Simulation summary

Cd₃Al₃Sb₃SO₂ (Cm); HSEsol; mean atomic volume 23.3 A^3/atom